DFT results

formula & space group & theory & linear spin-splitting coefficient at the conduction band minimum (r2SCAN) [eV Å] & coefficient of the k-linear term in the valence-band-edge spin splitting calculated with r2SCAN [eV Å] & valley splitting at the valence band maximum (r2SCAN) [meV] \\
\hline
NbTl$_2$NaTe$_4$ & No. 121 & r2SCAN with spin-orbit coupling & 0.81 & 0.40 & 0.000 \\
HgCuTlI$_4$ & No. 82 & r2SCAN with spin-orbit coupling & 0.24 & 0.29 & 0.000 \\